Formula; Space group; Theory; Bulk modulus B0 [GPa]
Lu1 Pt2 Si1; Pnma; r²SCAN; 170
SmPt2Si2; P4/nmm; r²SCAN; 164
Ag1 In1 Mg2 S4; Pmn21; r²SCAN; 59
KAgTe; P63/mmc; r2SCAN+rVV10; 29
Pt1 Si1 Sm1; I41md; r²SCAN; 128
N3 Sr2 Ta1; C2/c; r2SCAN+rVV10; 81
Cs2 I6 K1 Y1; Fm-3m; r2SCAN+rVV10; 14